DFT results

formula	symmetry	case	method	result
ordered Cd0.5Zn0.5S	P3m1, #156	+2% biaxial strain in (0001), no Poisson relaxation	r2SCAN	mean distance to the nearest neighbour 2.414 Å; shortest distance from Zn to its first shell of neighbours 2.343 Å; longest distance from Zn to its first shell of neighbours 2.438 Å
RuNi3Si8	Pm-3m, #221	+2.4% biaxial strain in (001), no Poisson relaxation	r2SCAN	mean distance to the nearest neighbour 2.385 Å; shortest distance from Ru to its first shell of neighbours 2.436 Å; longest distance from Ru to its first shell of neighbours 2.436 Å
NiSi2 (nickel disilicide)	Fm-3m, #225	+2.25% [110]/[001] shear strain	r2SCAN	mean distance to the nearest neighbour 2.318 Å; shortest distance from Ni to its first shell of neighbours 2.318 Å; longest distance from Ni to its first shell of neighbours 2.345 Å
AlIn3GeO8	Cm, #8	in the unit cell of AlGa3GeO8	r2SCAN	mean distance to the nearest neighbour 1.889 Å; mean distance from the In site to its first shell of neighbours 2.051 Å
W2VSi2Ge	Cmmm, #65	in the unit cell of Ti2VSi2Ge	r2SCAN	mean distance to the nearest neighbour 2.542 Å; mean distance from the W site to its 12 nearest neighbours 2.771 Å
Al2Se2S	Cm, #8	in the unit cell of Ga2Se2S	r2SCAN+D3(BJ)	mean distance to the nearest neighbour 2.366 Å; mean distance from the Al site to its first shell of neighbours 2.467 Å
Ti2PtN	R-3m	on the lattice of Ti2RhN	r2SCAN	mean distance to the nearest neighbour 2.221 Å; mean distance from the Pt site to its 12 nearest neighbours 2.833 Å
V4ZnAlC2	P-6m2, #187	in the unit cell of V4AuAlC2	r2SCAN	mean distance to the nearest neighbour 2.196 Å; mean distance from the Zn site to its 12 nearest neighbours 2.839 Å
TaVSi2P2	P4mm	on the lattice of TaVSi2As2	r2SCAN	mean distance to the nearest neighbour 2.549 Å; mean distance from the P site to its 9 nearest neighbours 2.767 Å
CaCuSb	P63/mmc, #194	in the unit cell of CaCuAs	r2SCAN	mean distance to the nearest neighbour 2.639 Å; mean distance from the Sb site to its 3 nearest neighbours 2.400 Å
Al4NP2As	P-4m2	on the lattice of Ga4NP2As	r2SCAN	mean distance to the nearest neighbour 2.247 Å; mean distance from the Al site to its 4 nearest neighbours 2.292 Å
GeSiO4	Cmmm	+4.5% shear strain between [001] and [100]	r2SCAN	mean distance to the nearest neighbour 1.799 Å; shortest distance from Si to its first shell of neighbours 1.793 Å; longest distance from Si to its first shell of neighbours 1.795 Å